Calculated properties

B3LYP-D4/C-PCM gives the third transition state in the aqueous cleavage of the Si-As bond of SiH2(OH)-AsH2 (a cluster model of arsenic-doped silicon) by water (helped by NH3) (3 further explicit waters, etchant at 1 mol/L, associative path; at this point: H transfer) a Si-As bond distance (bond to the leaving group) of 4.121 Å and an absolute value of the imaginary frequency of 1234 1/cm.